Q: What does r2SCAN with HSE06 band edges give for the oxygen self-interstitial (O_i) in weberite-type TaY3O7 (#20) (in the growth environment that most promotes this defect) (remark: further charges may be stable)?
A: The E_form (EF at midgap) is -0.47 eV.

Task: estimate the r2SCAN with HSE06 band edges result for substitutional potassium on the barium site (K_Ba) in ZrBaN2 (#129) (in the growth environment that most promotes this defect).
Answer: E_form (EF at midgap) 1.04 eV